compound, symmetry, system, method, total magnetization of the cell [μ_B], maximum local spin moment [μ_B]
rock-salt neptunium mononitride, -, "Y substituting for Np, substitution level 1/16", HSE03, 51.9, 2.875
Bi4Si3O12, I-43d, "Cu substituting for Bi, 1 in 8", r2SCAN+rVV10, 2, 0.943
BaH4O2Br2, C2/c, "neutral vacant H site (site 1 of 2), 36-atom supercell", DFT (PBEsol), 1, 0.284
HfTi2O6, P1, "neutral Li at an interstitial site, 36-atom supercell", DFT-LDA, 0.999, 0.469